Calculated properties

| Formula | Functional | Remark | Binding energy at the global-minimum site with respect to the free atom, positive if bound [eV] | Transition-state energy for penetration relative to the free atom [eV] |
|---|---|---|---|---|
| one Rh atom on free-standing pristine graphene, at 6% biaxial tension | rev-vdW-DF2 on r2SCAN+rVV10 geometries | the same calculation in r2SCAN+rVV10 missed its lab check | 2.38 | 1.57 |